DFT results

Formula & Space group & Method & Formation energy [eV per atom] & lab value \\
\hline
Sc3C & R-3m & r2SCAN & -0.36 & - \\
Sc4TeS2 & Cmcm & r²SCAN+rVV10 & -1.62 & - \\
Ni5Si & Cmmm & r2SCAN & -0.26 & - \\
K3Ag2 & C2/c & revTPSS & 0.20 & - \\
Mn6Fe7 & I4/mmm & r2SCAN & 0.02 & - \\
MgTiN2 & R-3m & r²SCANh & -1.59 & - \\
V2Si2O7 & P-1 & r²SCAN+U & -2.81 & - \\
HfRhGe & P-62m & r2SCAN & -0.94 & - \\
BaPdBi & Pnma & r2SCAN & -0.81 & - \\
Be4WO7 & F-43m & r2SCAN & -2.72 & - \\
Ge3P4 & P-43m & HSE06 & 0.03 & - \\
A15 V3Au & Pm-3n & r2SCAN & -0.12 & - \\
V3B2 & P4/mbm & r2SCAN & -0.80 & formation enthalpy -303.76 kJ/mol (298 K) \\
Na4Au3Al & I4/mcm & r2SCAN & -0.34 & - \\
Sc3Ni2Si3 & Cmcm & r2SCAN & -0.90 & - \\
BiNi2BP2O10 & P21/m & r²SCAN+U & -2.13 & - \\
chalcopyrite ZnSiP2 & I-42d & r2SCAN & -0.41 & formation enthalpy -123.9 kJ/mol \\
Zr5CuIn3 & P-62m & r2SCAN & -0.33 & - \\
Sr4Zn3Si5 & P6_3/mmc & r2SCAN & -0.51 & - \\
CuMnTiS4 & Imma & r2SCAN & -1.08 & - \\
A15 V3Si & - & r2SCAN & -0.51 & formation enthalpy -154.9 kJ/mol (cubic) \\
CaMn4O8 & P2_1/c & r²SCAN+U & -2.21 & - \\
Al2VO5 & Cmcm & r2SCAN & -3.01 & - \\
UAlGe2 & P4/mmm & revTPSS & -0.39 & - \\